When the initial uptake of tetrakis(dimethylamido)hafnium after the inhibitor N,N-dimethylaniline (100 Pa; a layer with a one-molecule gap in each cell wherever it stays) on bare ruthenium(0001) versus amorphous HfO2, OH coverage 6.7 nm⁻² (at 10 Pa precursor) is calculated with transition-state theory on optB88-vdW//r²SCAN+rVV10 (no better than guessing on published processes) (remark: r2SCAN+rVV10 missed its lab check on sticking probabilities; first steps on ideal surfaces, not a film's selectivity; one patch of a glass that a learned potential made; this approach missed its lab check on selectivity; uptake on Ru(0001) may be too high), the log10 of the uptake rate ratio of Ru(0001) to HfO2 at 150 °C is 0.0, the log10 of the uptake rate ratio of Ru(0001) to HfO2 at 250 °C is 0.0 and the log10 of the uptake rate ratio of Ru(0001) to HfO2 at 350 °C is 0.0.